DFT results

We ran r2SCAN+rVV10 on a C atom (in C12H10Co2O6; bonded to O, C and 2 Co) of reacted dicobalt hexacarbonyl tert-butylacetylene (rearranged) on clean AlN(10-10) (adsorbed at a surface density of 0.59 × 10¹⁴ per cm²) (remark: other products may be lower) and found that its C–O bond length is 1.29 Å, its r(C-C) is 1.46 Å, its C-Co bond length (min) is 1.93 Å, its longest C–Co bond length is 1.94 Å and its vertical position with respect to the top non-H surface atom prior to adsorption is 2.4 Å. We ran r2SCAN+rVV10 on a C atom (bonded to O and Co, and to 3 Mo of the surface; one of 2 alike) of intact adsorbed Co(CO)3(NO) on bare Mo(110) (coverage 0.89 per nm²) and found that its C–O bond length is 1.33 Å, its C–Co bond length is 1.84 Å, its shortest C–Mo_surf bond distance is 2.20 Å, its d_max(C–Mo) to the surface is 2.28 Å and its vertical position with respect to the top non-H surface atom prior to adsorption is 1.4 Å.